Computed values

According to DFT-HSE06, a neutral O vacancy (next to 1 Al) in Y3AlO6 in R-3 (40-atom cell, from the pure elements) (remark: doubtful: it includes the strain energy of another functional's geometry) has a defect formation energy of 6.99 eV.
At the DFT-PBEsol level, Si substituting for N (site 2 of 4) in In3GaN4 in P3m1 (1 in 16) (remark: doubtful: it includes the strain energy of another functional's geometry) shows a substitution energy of 3.31 eV.